Computed values

tetragonal Fe2Ni3Cu in No. 123 by SevenNet-l3i5 (machine-learned potential) (remark: without LO-TO splitting) -> top zone-centre optical mode 332 1/cm